Computed values

crystal	symmetry	functional	result
Cd3MnBr8	R-3m	r2SCAN+U+rVV10	m*_DOS (electrons) 0.31 mₑ; conduction band effective density of states Nc at 300 K 4.3e+18 cm^-3; ΔE to next CB (same spin) 0.30 eV; effective mass of holes 1.9 mₑ; valence-band density-of-states effective mass 2.7 mₑ; VB effective density of states at 300 K 1.1e+20 cm^-3
C8H14O10S2	P2_1	HSE	computed smallest direct gap 6.39 eV; computed SOC-corrected band gap 6.26 eV
SrNpBr6	R-3	r2SCAN+U	μ0M 0.12 T
V3Mn2Al	P4mm	r²SCAN	Al local moment -0.07 μ_B
Fr5PaSe5	C2/m	r2SCAN+rVV10	heat of formation -1.38 eV per atom
T′-Eu2CuO4	-	r2SCAN+U	volume 12.9 Å^3/atom
VMo4	C2/m	r²SCAN	EFG tensor eigenvalue Vzz for V -0.41 ×10²¹ V/m²; vanadium electric field gradient (EFG) asymmetry parameter 0.33; magnitude of the V quadrupole coupling constant 0.511 MHz; highest-frequency V NQR line 0.108 MHz
RhPt3Bi4	P2/m	r²SCAN	smallest platinum–platinum separation d_min 2.79 Å; minimum rhodium–platinum bond distance d_min 2.79 Å; minimum rhodium–bismuth bond distance d_min 2.82 Å